DFT results

GeTe (R3m) (polar rhombohedral structure, in compression along [2-1-10], other stresses relaxed) was studied in r²SCAN, where its Young's modulus E in the linear elastic regime equals 65 GPa. Within r²SCAN+rVV10, the etch step (*O)2(*S)SiF + HF(g) + NH3(g) → (*O)2SiF2 + *SH + NH3(g) (HF breaking the Si-S back bond, with NH3 as the proton's relay; S in place of one of the site's O neighbours) on α-cristobalite SiO$_{2}$(101) surface with 4.9 single silanols/nm² (1.63 nm² cell) is found to have a length of the newly formed Si–F bond in the product of 1.57 angstrom and a length of the newly formed S–H bond in the product of 1.34 angstrom. An In atom (bonded to 6 O; 3.04 Å from the defect) at interstitial H (charge -1; as a hydroxyl; nearest metals Zn at 2.4 Å, In at 2.5 Å, Zn at 2.8 Å, Zn at 2.8 Å and Zn at 2.9 Å) in amorphous InZnO_x (In/Zn = 2/1) was studied in r²SCAN (remark: not checked against measurements; a learned potential made the glass; it may ionize in a larger cell; metals trap two of the electrons, and in HSE06 such forms are almost never as stable as charge +1; includes a lasting rearrangement of the glass; without the cell's charged background, about 0.2 eV higher per unit of positive charge; with the core hole its sign may differ), where its initial-state In 1s binding energy relative to the average for indium in the defect-free film equals -0.04 eV and its In 1s binding energy shift without final-state effects, relative to the same atom in the absence of the defect equals -0.14 eV. Within r²SCAN+rVV10//rev-vdW-DF2, an adsorbed Cl atom on the Al-terminated Al$_{3}$Ta(110) surface precovered with 9.3 C atoms/nm² (1.4 nm² cell) (remark: the same calculation in rev-vdW-DF2 missed its lab check on clean surfaces; the surface itself rearranges; the layer rearranges into a lower form than its reference; the layer has a lower arrangement that the search missed; the search may have missed a lower arrangement of the layer; may include a further rebuilding of the surface) is found to have an E$_{ad}$ (negative = bound) of -4.86 eV. Within HSE06, a vacant As site close to the coherent, pseudomorphic Al$_{0.25}$Ga$_{0.75}$As/GaAs(001) interface (9.2 Å into the GaAs from interface 1, at a site bonded to 4 Ga) (remark: one site in one model; shallow levels aren't counted; the defect moves or rebonds away from this site) is found to have an equilibrium charge state with E$_{F}$ = E$_{VBM}$ of GaAs of 1 e and a q(E$_{F}$ = E$_{CBM}$), GaAs of -3 e. Within DD-RSH-CAM, a $\mathrm{W_{Al}}$ center in luzonite Ga$_{0.75}$Al$_{0.25}$As (an ordered alloy) is found to have a most positive thermodynamically stable charge state of 1 e and a lowest thermodynamically stable charge state of -1 e. Within r²SCAN, Sr-doped polar orthorhombic Hf$_{0.5}$Zr$_{0.5}$O$_{2}$ (Pca2₁) with Sr on 3.12% of cation sites and charge-compensating vacancies on 1.56% of O sites (clamped to the polar phase's (001) plane at -1% biaxial strain, in its own lowest orientation, one quasi-random Zr16Hf15SrO63 cell) (remark: not checked against measurements) is found to have a minimum pseudocubic lattice parameter of 5.007 angstrom, an intermediate axis length of the pseudocubic unit cell of 5.135 angstrom and a largest pseudocubic lattice parameter of 5.225 angstrom. Cd on In's site in bixbyite In2O3 (Ia-3) (on the In site with 6 O neighbours at a mean 2.19 Å, net spin 1 μB at charge 0 and 0 μB at charge -1) was studied in HSE06 (remark: such barriers missed their lab check, and real ones can be far lower), where its height of the crossing point above the initial-state minimum in the configuration coordinate diagram, electron capture at q = 0 equals 0.39 eV and its Marcus barrier height for electron trapping at the defect with charge 0 equals 0.55 eV. Within RPBE on rescaled r²SCAN geometries, a freestanding 0.22-nm-thick (110)-oriented thin film of Al3 Os2 (I4/mmm, #139) (1 atomic layer, 300 K, current along [1-10]) (remark: not checked against measurements) is found to have a ballistic conductance normalised to width of 3.34 G₀/nm, a ballistic Landauer conductance per cross-sectional area G/A of 1.16 ×10¹⁵ S/m², an area-normalized ballistic conductance relative to bulk of 2.09, a fraction of bulk conductivity at the same constant scattering time of 2.30 and a G↑/(G↑ + G↓) in the ballistic limit (↑ = majority spin) of 43 %. An O atom (bonded to H and C; donating an H bond to O) of intact adsorbed hexafluoroacetylacetone (enol) on aminated m-HfO$_{2}$(001) (3.8 μ-NH$_{2}$ nm⁻², 3.8 μ-OH nm⁻²) (coverage 0.95 per nm²) was studied in HSE06 ΔSCF on r²SCAN+rVV10 geometries (remark: not checked against measurements; the surface is metastable, as it has a lower form; at best metastable, as a reacted form is lower; a bond of the surface opens), where its O 1s binding energy shift referenced to the O bonded to H and C in gas-phase Hhfac equals -2.98 eV. an isolated slab of 6 cation layers cleaved from bulk rutile GeO$_{2}$ (P42/mnm) along the (110) plane (2×1 cell, bare, doped with 2 Al for Ge and 1 O vacancy per 36 Å² cell, dopants in the outermost cation layer) was studied in r²SCAN+rVV10 (remark: not checked against measurements), where its ⟨ECoN⟩ of Al equals 4.95, its mean distance from Al to its bonded neighbours equals 1.880 angstrom, its avg. Al partial charge (Bader) equals 2.51 e, its shortest Al–Al distance equals 3.37 angstrom, its minimum Al–oxygen vacancy separation equals 2.03 angstrom and its average change in host bond vectors far from the dopant sites equals 0.00 angstrom. Within r²SCAN+rVV10, the band of the antisymmetric C-H stretch of CH3 bonded to Pt (6 modes per cell) at the reacting site after the step Pt(MeCp)Me3 → C9H15Pt* + H* (Pt(MeCp)Me3 dissociates at a C-H bond of the ring's methyl) on adsorbate-free Ir(111) (1.0 nm² cell) (remark: not checked against measurements; the product may have lower forms) is found to have an infrared intensity per cell for polarization perpendicular to the surface of 42 km/mol. O-doped layered hexagonal AlN, held flat, with O on 6.25% of anion sites and 2.08% of cation sites vacant for compensation (clamped to the wurtzite phase's (0001) plane at -3% biaxial strain, Al47N45O3 cell) was studied in LDA (remark: not checked against measurements), where its energy above the wurtzite film equals 629.9 meV per formula unit. Within r²SCAN, an O atom (bonded to 1 Ga and 3 Zn; 2.85 Å from the defect) at interstitial H (charge -1; as H on metal; nearest metals Zn at 1.6 Å, Ga at 2.6 Å, Zn at 2.7 Å, Zn at 3.0 Å and Ga at 3.0 Å) in amorphous GaZnO_x (Ga/Zn = 1/5) (remark: not checked against measurements; a learned potential made the glass; usually not the lowest form at this charge; includes a lasting rearrangement of the glass; without the cell's charged background, about 0.2 eV higher per unit of positive charge; with the core hole its sign may differ) is found to have an initial-state O 1s binding energy relative to the average for oxygen in the defect-free film of 0.25 eV and an O 1s binding energy shift without final-state effects, relative to the same atom in the absence of the defect of 0.11 eV. the SiH$_{3}$SiH$_{2}$SiH$_{2}$–H bond-breaking step Si$_{3}$H$_{8}$* → SiH$_{3}$SiH$_{2}$SiH$_{2}$* + H* on Si-terminated t-MoSi$_{2}$(112) with 2.4 (CH$_{3}$)$_{3}$CN nm⁻² preadsorbed (1.65 nm² cell) was studied in optB88-vdW//rev-vdW-DF2 (remark: the same calculation in rev-vdW-DF2 missed its lab check on clean surfaces' barriers), where its forward activation barrier from the adsorbed reactant equals 0.97 eV, its reverse barrier referenced to the products adsorbed separately equals 1.73 eV and its transition-state energy relative to the gas-phase reactant equals 0.40 eV. Within harmonic transition-state theory on rev-vdW-DF2, the reaction AlH3(N(CH3)3)* → AlH2(N(CH3)3)* + H* on Al-terminated Al3Ti(110) precovered with 6.4 I per nm² (1.4 nm² cell) (remark: this method missed its lab check on clean surfaces' barriers; an adsorbed state may be short-lived; the layer has a lower arrangement that the search missed; may be too fast, as any rise to the separated fragments isn't counted) is found to have a log10 k$_{f}$(200 °C) in s⁻¹ of 11.4, a log10 k$_{f}$(300 °C) in s⁻¹ of 11.7 and a log10 k$_{f}$(400 °C) in s⁻¹ of 12.0. InMe3 adsorbed on bare monoclinic WO3(001) (coverage 0.92 per nm², intact) was studied in ωB97M-V//r²SCAN+rVV10 (remark: not checked against measurements; partly dissociated, with a bond stretched by over 18%; at best metastable, as a reacted form is lower in r2SCAN+rVV10), where its energy of adsorption, negative when adsorption is favorable equals -0.95 eV. an In dangling bond (backed by two P and one O) near the interface of Al2O3 on In-terminated InP(001) (0.4 Å into the InP from interface 2, the lower cation-terminated (001) face of InP against Al2O3, total charge 0, reaction: In-H + H2O → In-OH + H2) was studied in r²SCAN (remark: one path at one site in one model; an end point may not be fully relaxed; the path dips below its start; not checked against measurements), where its initial-state energy relative to the isolated neutral passivated site and gas-phase H$_{2}$O equals -0.55 eV. Within DD-r²SCAN, Be on Ga's site next to Ca on Ga's site in wurtzite GaN (P63mc) (in its lowest form at each charge) (remark: the pair may not be bound; not checked against measurements) is found to have a relaxation volume for q = -2, E$_{F}$ at the VBM of 5.1 Å^3, a defect relaxation volume in charge state -2 at E$_{F}$ = E$_{CBM}$ of -7.0 Å^3, a strain derivative of the defect formation energy, dE_f/dε, for biaxial tension in the (001) plane, q = -2, E$_{F}$ at the VBM of -99 meV/%, a strain derivative of the defect formation energy for uniaxial stress along [100] (tensile strain positive), charge state -2, E$_{F}$ at the VBM, minimum over defect orientations of -39 meV/% and an upper limit over orientations of the formation energy vs. tensile strain slope, uniaxial stress along [100], charge -2, Fermi energy at the valence band edge of -21 meV/%. Interstitial lithium ($\mathrm{Li_{i}}$) diffusion in Al1 C1 Ti2 (P6$_{3}$/mmc, #194) was studied in optB86b-vdW on r²SCAN geometries (remark: not checked against measurements), where its E$_{m}$ in the (001) plane equals 0.47 eV, its upper bound on the 3D migration barrier equals 4.36 eV and its formation energy of the highest transition state for Li migration, referenced to bulk Li equals 1.56 eV. Within HISS, a $\mathrm{O_{As}}$ center in aluminium arsenide (net spin 1 μB at charge 0 and 0 μB at charge -1) (remark: one vibration describes it poorly; from an extrapolated curve; such barriers missed their lab check, and real ones can be far lower) is found to have a classical hole trapping barrier from configuration-coordinate potential energy curves, defect charge -1 before capture of 0.30 eV. Within r²SCAN+rVV10, the Mo(100) surface carrying 5.1 adsorbed hydrogen atoms per nm², with no termination before adsorption (0.79 nm² cell) (remark: a rebuilt layer, which a real surface needn't reach; r2SCAN+rVV10's magnetism here may be an artefact; this method missed its lab check on level shifts) is found to have a work function of 4.53 eV and a ΔΦ relative to the unmodified surface of 0.38 eV. Within r²SCAN, the Co-Co pair (Co on Cu's site) in Cu (Fm-3m) (108-site supercell, 2.52 Å apart, on lattice sites 2.53 Å apart, sharing 4 host neighbours, parallel moments) (remark: a lower filling of the d orbitals may be missing) is found to have a Co magnetic moment of 1.83 μ_B. the aqueous equilibrium [Cu(CN)(H2O)3] + CN⁻ ⇌ [Cu(CN)2(H2O)]⁻ + 2 H2O (ligand, in any protonation state: cyanide) was studied in ωB97M-V/SMD//B3LYP-D4 with no outer waters (remark: this method missed its lab check; the method's mean absolute error on like measurements is 9.3 log units), where its log stability constant (log₁₀ K) at 25 °C equals 15.3 and its standard-state reaction Gibbs free energy (25 °C) equals -87.3 kJ/mol. the gas-phase dissociation Se(NH2)(NEt2) → Se(NEt2) + NH2 was studied in B2GP-PLYP-D3(BJ)//ωB97X-D3(BJ) (remark: not checked against measurements), where its energy required to break the bond at T = 0 K equals 2.09 eV. Within rev-vdW-DF2, free-standing puckered SnS ML with F at one S site (remark: a carrier spreads over the cell; one charge is never the lowest in HSE06 (negative U); its spin or shape changed in this method; such values missed their lab check) is found to have a (+/0) donor level above the valence band of 1.19 eV, a (+/0) donor level below the conduction band of 0.32 eV, an ε(+1/0) − E$_{vac}$ of -3.61 eV, a (0/-) acceptor level above the valence band of 1.33 eV, a (0/-) acceptor level below the conduction band of 0.18 eV and an ε(0/-1) − E$_{vac}$ of -3.46 eV. RuO$_{4}$ adsorbed on the bare (111) facet of Ni (coverage 1.20 per nm², intact) was studied in r²SCAN+rVV10, where its min. d(Ru–Ni), adsorbate Ru to surface Ni equals 2.59 angstrom, its min. d(O–Ni), adsorbate O to surface Ni equals 1.91 angstrom and its largest Δr(Ru–O) upon adsorption equals 0.294 angstrom. Within r²SCAN, Ga2O3 (C2/m) (β-gallia-type structure, axes b < c < a, β = 104°, in uniaxial strain normal to (010), lateral lattice held) (remark: past the first instability in r2SCAN; on a coarse k-mesh that may miss the band edges) is found to have an E$_{g}$ at σ$_{max}$(r2SCAN) of 1.07 eV. Within r²SCAN, B migration by the interstitial mechanism in Ta2N (P-31m) (at rest B takes a site of N and pushes that atom out, at the highest saddle for diffusion within the (001) plane, B next to 6 Ta) is found to have a lower B vibrational frequency ħω normal to the jump path in a rigid host lattice of 64 meV and a higher vibrational energy ħω of B perpendicular to the migration path (host atoms fixed) of 128 meV. Within r²SCAN+rVV10, one Xe atom in non-crystalline TiSi$_{2}$O$_{6}$ (at one cell's bottleneck, in a ring of 3 Ti, 6 Si and 9 O atoms, centred 1.66 Å from the nearest atom of the undisturbed glass, closest contact Xe to Ti 2.81 Å, at the transition state) (remark: a learned potential made the glass) is found to have a rigid-host harmonic ω$_{max}$ of the guest of 150 cm-1 and a harmonic wavenumber ν̃ of the 2nd highest guest mode in a rigid glass matrix of 70 cm-1. An O atom (bonded to 3 Ga; 2.37 Å from the defect) at an O vacancy (charge 0; the missing O was bonded to 3 Ga; nearest metals Ga at 1.4 Å, Ga at 1.6 Å, Ga at 2.3 Å, In at 3.2 Å and In at 3.7 Å) in amorphous InGaO_x (In/Ga = 1/2) was studied in HSE06 on r²SCAN geometries (remark: such values missed their lab check; a learned potential made the glass; includes a lasting rearrangement of the glass), where its nuclear quadrupole coupling constant C_Q of ¹⁷O equals 5.62 MHz. Within PBEsol on r²SCAN geometries, H on O's site (1.0 Å outside the electrode's outer plane; nearest its centre are H at 0.0 Å, Mo at 1.9 Å and Mo at 2.0 Å) in a stack of a-Al$_{2}$O$_{3}$ between two Mo(110) contacts (6.2 extra O/nm²) (remark: atoms' shifts narrowly missed their lab check; one small model of the interface; the stack has a lower, rebuilt form) is found to have an initial-state Mo 3d XPS shift produced by the defect at a single atomic site 1.9 Å from its center of -0.12 eV, an initial-state Mo 3d XPS shift produced by the defect at a single atomic site 2.0 Å from its center of -0.13 eV, an initial-state Mo 3d XPS shift produced by the defect at a single atomic site 2.1 Å from its center of -0.24 eV, an initial-state Al 2p XPS shift produced by the defect at a single atomic site 2.6 Å from its center of 0.05 eV, an initial-state O 1s XPS shift produced by the defect at a single atomic site 2.6 Å from its center of -0.16 eV and a defect-induced initial-state O 1s binding-energy shift for one atom 2.8 Å from the defect center (lower-valued of 2 site types at that distance) of 0.01 eV.